r2SCAN run on hexagonal Zr6RuBi2 (P-62m, #189) finished: minimum Zr–Ru interatomic distance = 2.67 Å, minimum Zr–Bi interatomic distance = 3.06 Å
r2SCAN run on tetragonal CrMn2Ni9 (P4/mmm, #123) finished: minimum Cr–Ni interatomic distance = 2.49 Å, smallest nickel–nickel separation d_min = 2.49 Å, minimum Mn–Ni interatomic distance = 2.50 Å
r2SCAN+rVV10 run on SrCeAsP (R3m) finished: minimum Ce–P interatomic distance = 2.87 Å, minimum Ce–As interatomic distance = 2.93 Å, minimum Sr–P interatomic distance = 3.13 Å
r2SCAN run on hexagonal LaZn3As3 (P6_3/mmc, #194) finished: minimum Zn–As interatomic distance = 2.42 Å, minimum La–As interatomic distance = 3.04 Å
r2SCAN run on monoclinic Sc2W3Ge4 (P2_1/c, #14) finished: minimum W–Ge interatomic distance = 2.54 Å, minimum Sc–Ge interatomic distance = 2.73 Å
r2SCAN run on rhombohedral K3Na3HgF8 (R-3m, #166) finished: minimum Hg–F interatomic distance = 2.30 Å, minimum Na–F interatomic distance = 2.36 Å, minimum K–F interatomic distance = 2.62 Å
r2SCAN+rVV10 run on monoclinic C8H4Br6 (C2/c, #15) finished: minimum C–H interatomic distance = 1.08 Å, smallest carbon–carbon separation d_min = 1.38 Å, minimum C–Br interatomic distance = 1.95 Å
r2SCAN+rVV10 run on triclinic C12H14Cl2N2Pd (P-1, #2) finished: minimum H–C interatomic distance = 1.08 Å, minimum N–C interatomic distance = 1.34 Å, smallest carbon–carbon separation d_min = 1.38 Å, minimum N–Pd interatomic distance = 2.02 Å, minimum Pd–Cl interatomic distance = 2.31 Å
r2SCAN run on rhombohedral YCu3Te3 (R-3, #148) finished: minimum Cu–Te interatomic distance = 2.58 Å, minimum Y–Te interatomic distance = 3.06 Å
r2SCAN run on orthorhombic ZrSn (Pnma, #62) finished: minimum Zr–Sn interatomic distance = 2.90 Å
r2SCAN run on orthorhombic BaInGe2 (Pnma, #62) finished: smallest germanium–germanium separation d_min = 2.53 Å, minimum In–Ge interatomic distance = 2.76 Å, minimum Ba–Ge interatomic distance = 3.41 Å
r2SCAN run on hexagonal ScRhGa (P-62m, #189) finished: minimum Rh–Ga interatomic distance = 2.56 Å, minimum Sc–Rh interatomic distance = 2.78 Å